DFT results

Q: What does HSE06-D3(BJ)//r²SCAN+rVV10 with a ωB97M-V cluster correction give for the reaction O-SiH2(NEt2)* + N2H4 → O-SiH2(NHNH2)* + HNEt2 (co-reactant's ligand exchange; following O-H* + SiH2(NEt2)2 → O-SiH2(NEt2)* + HNEt2; the grafted Si is bonded to one O of the surface) on α-cristobalite SiO2(101) with a single-silanol surface concentration of 4.9 × 10¹⁴ cm⁻² (computational cell spanning 1.63 nm^2) (remark: not checked against measurements)?
A: The energy of adsorption of the unreacted species (exothermic taken as negative) is -0.87 eV and the reaction energy from separated reactants to separated products is 0.13 eV.

Task: estimate the DD-PBE0 on HSE06 geometries result for Al on C's site next to a vacancy of C in C (Fd-3m) (charge -1, spin 1, about D3d symmetry, nucleus: Al with 6 C at 2.02 Å, part of the defect, 2.02 Å from the atom with the most spin) (remark: the isotropic part lacks core polarization).
Answer: ²⁷Al Fermi contact coupling A_iso -72.4 MHz and ²⁷Al anisotropic hyperfine constant b (A∥ = a + 2b) 1.46 MHz

Task: estimate the RPBE//rev-vdW-DF2 result for ScCp2Cl adsorbed on Al/Sc-terminated Al3Sc(111) precovered with 6.9 Cl per nm² (periodic surface cell of 2.03 square nanometres) (remark: the same calculation in rev-vdW-DF2 missed its lab check on clean surfaces; an adsorbed state may be short-lived).
Answer: binding energy to the surface (negative if bound) 0.07 eV and ΔE_ads relative to the clean surface (positive = weaker adsorption) 0.23 eV

Task: estimate the HSE06 on r²SCAN geometries result for an In atom (bonded to 6 O; to 5 O without the defect; 3.54 Å from the defect) at an O vacancy (charge 0; the missing O was bonded to 2 In, 1 Ga and 1 Zn; nearest metals Zn at 1.6 Å, Ga at 1.7 Å, In at 2.4 Å, In at 2.6 Å and In at 3.5 Å) in non-crystalline In–Ga–Zn oxide with [In]:[Ga]:[Zn] = 2:3:1 (remark: such values missed their lab check, which had only other elements; a learned potential made the glass; the sign means little, as η is near 1).
Answer: ¹¹⁵In quadrupole coupling C_Q (eQV_zz/h) -269 MHz

Q: What does r²SCAN ΔSCF on r²SCAN+rVV10 geometries give for a C atom (in C4H10N; bonded to 3 H and C; C-C 1.52 Å) of reacted Hf(NEt2)4 (split into C12H30HfN3 (on O) and C4H10N (on Mo)) on Mo(110), with half a layer of O in threefold hollows (2×1) (coverage 0.55 per nm²) (remark: not checked against measurements; other products may be lower)?
A: The core-level C 1s binding-energy shift (relative to C bonded to 3 H and C in gaseous Hf(NEt2)4, after adding the adsorbate-free surface's work function) is -0.31 eV, the initial-state part of the C 1s shift (relative to C bonded to 3 H and C in gaseous Hf(NEt2)4, after adding the adsorbate-free surface's work function) is 1.25 eV and the final-state (screening) part of the C 1s shift (relative to C bonded to 3 H and C in gaseous Hf(NEt2)4, after adding the adsorbate-free surface's work function) is -1.56 eV.

Task: estimate the HSE06 result for the fluorine interstitial (F_i) in bixbyite La2O3.
Answer: r_min(F–La), charge state q = -1 2.48 Å

Task: estimate the r²SCAN+rVV10 result for the SnSSe-on-ZrSe2 bilayer, with the SnSSe layer ordered Se-Sn-S upward, going from AbC AbC to AbC BcA stacking by sliding (stacking listed bottom to top, anions in uppercase, layers strained to a common in-plane lattice constant) (remark: not checked against measurements).
Answer: interlayer binding energy per unit area in AbC AbC stacking 17.13 meV/Å², sliding energy barrier from AbC AbC stacking 22.34 meV per unit cell, sliding barrier normalized by interface area, out of AbC AbC stacking 1.822 meV/Å², sliding energy barrier from AbC BcA stacking 7.99 meV per unit cell and peak interlayer shear stress (AbC AbC start) 368 MPa

Q: What does TASK give for an As vacancy near the interface of pseudomorphic In0.5Al0.5As on In0.5Ga0.5As(001) (8.1 Å into the In0.5Al0.5As from interface 2, at a site bonded to 2 Al + 2 In) (remark: one site in one model; one charge is only metastable; the defect moves or rebonds away from this site; not converged with the cell's size; the same calculation in HSE06 missed its lab check)?
A: The ε(-1/-3) − E_VBM, In0.5Ga0.5As is 1.24 eV.